First-principles data

compound & case & functional & remark & result \\
\hline
bare tetragonal SrTiO3(001), SrO-ended & ordered monolayer of the carboxylic acid C19H38O2 (R-COOH → RCOO* + H*, R = octadecyl, H* on a surface anion), 3.3 molecules per nm², 1 per cell & r²SCAN+rVV10 on rev-vdW-DF2 geometries & this kind of calculation missed its lab check; such changes were mostly too negative & change in work function on coating (the step in the vacuum level, with no band bending) 1.64 eV \\
pristine Ta-terminated θ-TaN (0001) surface & ordered monolayer of the phosphonic acid C12H27O3P (R-PO(OH)2 → RPO3H* + ½ H2, R = dodecyl), 4.48 molecules per nm², 1 per cell & BEEF-vdW on rev-vdW-DF2 geometries & this kind of calculation missed its lab check; such changes were mostly too negative & change in work function on coating -3.14 eV \\
bare Pd(111) & ordered monolayer of the thiol C8H18S (R-SH → RS* + ½ H2, R = octyl), 4.36 molecules per nm², 2 per cell & r²SCAN+rVV10 on rev-vdW-DF2 geometries & this kind of calculation missed its lab check; r2SCAN+rVV10's magnetism here may be an artefact; such changes were mostly too negative & change in work function on coating -1.58 eV \\
adsorbate-free rutile-type TiO$_{2}$(110) & ordered monolayer of the thiol C11H24S (R-SH → RS* + H*, R = undecyl, H* on a surface anion), 2.61 molecules per nm², 1 per cell & r²SCAN+rVV10 on rev-vdW-DF2 geometries & this kind of calculation missed its lab check; sensitive to the slab's thickness; such changes were mostly too negative & change in work function on coating (the step in the vacuum level, with no band bending) -0.63 eV \\
bare Ag(111) surface & ordered monolayer of the phosphonic acid C12H11O3P (R-PO(OH)2 → RPO3H* + ½ H2, R = biphenyl-4-yl), 3.97 molecules per nm², 2 per cell & optB88-vdW on rev-vdW-DF2 geometries & this kind of calculation missed its lab check; such changes were mostly too negative; noisy by about 0.05 eV & change in work function on coating -0.63 eV \\
bare Ni(111) & ordered monolayer of the phosphonic acid C8H19O3P (R-PO(OH)2 → RPO3H* + ½ H2, R = octyl), 3.85 molecules per nm², 1 per cell & optB88-vdW on rev-vdW-DF2 geometries & this kind of calculation missed its lab check; such changes were mostly too negative; noisy by about 0.05 eV & change in work function on coating -1.13 eV \\
bare (0001) surface of α-Al$_{2}$O$_{3}$ & ordered monolayer of the thiol C18H38S (R-SH → RS* + H*, R = octadecyl, H* on a surface anion), 5.11 molecules per nm², 1 per cell & optB88-vdW on rev-vdW-DF2 geometries & this kind of calculation missed its lab check; such changes were mostly too negative & change in work function on coating (the step in the vacuum level, with no band bending) 0.68 eV \\
bare Rh(111) surface & ordered monolayer of the phosphonic acid C11H25O3P (R-PO(OH)2 → RPO3H* + ½ H2, R = undecyl), 4.6 molecules per nm², 2 per cell & BEEF-vdW on rev-vdW-DF2 geometries & this kind of calculation missed its lab check; such changes were mostly too negative & change in work function on coating -1.32 eV \\
bare Nb(110) surface & ordered monolayer of the carboxylic acid C9H18O2 (R-COOH → RCOO* + ½ H2, R = octyl), 3.72 molecules per nm², 2 per cell & rev-vdW-DF2 & this kind of calculation missed its lab check; such changes were mostly too negative; a carboxylate has bent over, and binds through its carbon too & change in work function on coating -1.02 eV \\
bare Ir(111) & ordered monolayer of the phosphonic acid C18H39O3P (R-PO(OH)2 → RPO3* + H2, R = octadecyl), 4.49 molecules per nm², 2 per cell & optB88-vdW on rev-vdW-DF2 geometries & this kind of calculation missed its lab check; such changes were mostly too negative; noisy by about 0.05 eV & change in work function on coating -1.75 eV \\
bare RuAl(110) & ordered monolayer of the alkyne C14H26 (R-C≡CH → RCC* + ½ H2, R = dodecyl), 3.99 molecules per nm², 1 per cell & r²SCAN+rVV10 on rev-vdW-DF2 geometries & this kind of calculation missed its lab check; r2SCAN+rVV10's magnetism here may be an artefact; such changes were mostly too negative & change in work function on coating -0.77 eV \\
bare Ti(0001) surface & ordered monolayer of the thiol C10H5F17S (R-SH → RS* + ½ H2, R = 1H,1H,2H,2H-perfluorodecyl), 3.37 molecules per nm², 1 per cell & rev-vdW-DF2 & this kind of calculation missed its lab check; r2SCAN+rVV10's magnetism here may be an artefact; such changes were mostly too negative; without spin, though the layer may be magnetic & change in work function on coating -1.46 eV \\
bare W(110) surface & ordered monolayer of the alcohol C10H5F17O (R-OH → RO* + ½ H2, R = 1H,1H,2H,2H-perfluorodecyl), 2.83 molecules per nm², 1 per cell & BEEF-vdW on rev-vdW-DF2 geometries & this kind of calculation missed its lab check; such changes were mostly too negative & change in work function on coating -0.70 eV \\
bare MgO(100) surface & ordered monolayer of the sulfonic acid C10H5F17O3S (R-SO3H → RSO3* + H*, R = 1H,1H,2H,2H-perfluorodecyl, H* on a surface anion), 3.79 molecules per nm², 2 per cell & optB88-vdW on rev-vdW-DF2 geometries & this kind of calculation missed its lab check; such changes were mostly too negative & change in work function on coating (the step in the vacuum level, with no band bending) 2.45 eV \\
bare RuO$_{2}$(110) surface & ordered monolayer of the thiol C4H10S (R-SH → RS* + H*, R = butyl, H* on a surface anion), 2.55 molecules per nm², 1 per cell & rev-vdW-DF2 & this kind of calculation missed its lab check; r2SCAN+rVV10's magnetism here may be an artefact; such changes were mostly too negative; without spin, though the layer may be magnetic & change in work function on coating -0.92 eV \\
adsorbate-free rutile-type GeO$_{2}$(110) & ordered monolayer of the sulfonic acid C12H26O3S (R-SO3H → RSO3* + H*, R = dodecyl, H* on a surface anion), 4.2 molecules per nm², 3 per cell & optB88-vdW on rev-vdW-DF2 geometries & this kind of calculation missed its lab check; sensitive to the slab's thickness; such changes were mostly too negative; not every molecule is bonded to the surface & change in work function on coating (the step in the vacuum level, with no band bending) -1.19 eV \\
Si(111), with one OH on each top Si atom & ordered monolayer of the aminosilane C22H49NSi (O-H* + R-SiMe2(NMe2) → O-SiMe2R* + HNMe2, R = octadecyl), 2.61 molecules per nm², 1 per cell & r²SCAN+rVV10 on rev-vdW-DF2 geometries & this kind of calculation missed its lab check; such changes were mostly too negative & change in work function on coating (the step in the vacuum level, with no band bending) -0.16 eV \\
clean (001) surface of monoclinic ZrO$_{2}$ & ordered monolayer of the carboxylic acid C9H18O2 (R-COOH → RCOO* + H*, R = octyl, H* on a surface anion), 2.48 molecules per nm², 2 per cell & rev-vdW-DF2 & this kind of calculation missed its lab check; such changes were mostly too negative; the surface may rebuild to a lower form; includes a rearrangement of the surface & change in work function on coating (the step in the vacuum level, with no band bending) -1.43 eV \\
adsorbate-free rutile-type SnO$_{2}$(110) & ordered monolayer of the thiol C7H8S (R-SH → RS* + H*, R = benzyl, H* on a surface anion), 3.11 molecules per nm², 2 per cell & rev-vdW-DF2 & this kind of calculation missed its lab check; sensitive to the slab's thickness; such changes were mostly too negative & change in work function on coating (the step in the vacuum level, with no band bending) -1.33 eV \\
Ge(100)-(2×1), with one H on each dimer atom & ordered monolayer of the alkene C13H27N (Ge-H* + R-CH=CH2 → Ge-CH2CH2R*, R = 11-aminoundecyl), 3.13 molecules per nm², 1 per cell & r²SCAN+rVV10 on rev-vdW-DF2 geometries & this kind of calculation missed its lab check; such changes were mostly too negative & change in work function on coating (the step in the vacuum level, with no band bending) -1.31 eV \\
bare GaN(10-10) surface & ordered monolayer of the thiol C10H5F17S (R-SH → RS* + H*, R = 1H,1H,2H,2H-perfluorodecyl, H* on a surface anion), 2.03 molecules per nm², 1 per cell & BEEF-vdW on rev-vdW-DF2 geometries & this kind of calculation missed its lab check; such changes were mostly too negative & change in work function on coating (the step in the vacuum level, with no band bending) 0.23 eV \\
clean wurtzite ZnO(10-10) & ordered monolayer of the carboxylic acid C5H10O2 (R-COOH → RCOO* + H*, R = butyl, H* on a surface anion), 2.98 molecules per nm², 1 per cell & r²SCAN+rVV10 on rev-vdW-DF2 geometries & this kind of calculation missed its lab check; such changes were mostly too negative & change in work function on coating (the step in the vacuum level, with no band bending) -0.77 eV \\
bare TiN(100) surface & ordered monolayer of the carboxylic acid C13H23F3O2 (R-COOH → RCOO* + ½ H2, R = 12,12,12-trifluorododecyl), 4.48 molecules per nm², 2 per cell & optB88-vdW on rev-vdW-DF2 geometries & this kind of calculation missed its lab check; such changes were mostly too negative; noisy by about 0.05 eV & change in work function on coating 1.63 eV \\
tetragonal W$_{2}$N of β-Mo$_{2}$N type, bare (001) surface & ordered monolayer of the amine C8H19N (R-NH2 → RNH2*, R = octyl), 5.46 molecules per nm², 1 per cell & optB88-vdW on rev-vdW-DF2 geometries & this kind of calculation missed its lab check; such changes were mostly too negative; noisy by about 0.05 eV; its size may be too small, as electrons can leak through the layer & change in work function on coating -2.53 eV \\